First-principles data

optB88-vdW predicts that lithium aluminum sulfide (LiAlS$_{2}$) [No. 166] has a theoretical E$_{g}$ of 2.57 eV.
Experimentally, unstrained SrCoO3 (cubic perovskite, Pm-3m) has an ordered moment of 2.1 μB (polycrystal, for Co, electrochemical synthesis). DFT (PBEsol) gives perovskite SrCoO$_{3}$ (-2% biaxial strain in the (111) plane) a DOS within ~0.2 eV of E$_{F}$ of 0.651 states/eV per atom, a spin polarization around the Fermi energy of -75.09 %, a largest local magnetic moment (spin contribution) of 1.804 μ_B, an E$_{strained}$ − E$_{unstrained}$ of 10.27 meV atom⁻¹ and a mean biaxial stress (tension positive) of -7.549 GPa.